{"formula": "orthorhombic lithium indium sulfide LiInS", "sg": "Cmcm", "xc": "r2SCAN meta-GGA", "lowest optical phonon at the zone centre (negative if imaginary) [cm⁻¹]": 11.40}